Formula & Symmetry & System & Functional & Remark & Net spin on the atom (in its Voronoi cell) [electrons] \\
\hline
diamond cubic elemental silicon & Fd$\bar{3}$m, No. 227 & interstitial Sc (Sc$_\text{i}$), charge 0, spin 3/2, about Td symmetry, nucleus: Si with 4 Si at 2.34 to 2.45 Å and 1 Sc at 2.79 Å, 2.79 Å from the atom with the most spin, mean of 6 alike & PBEsol on HSE06 geometries & the ground state is unsure; sensitive to the k-mesh & 0.103 \\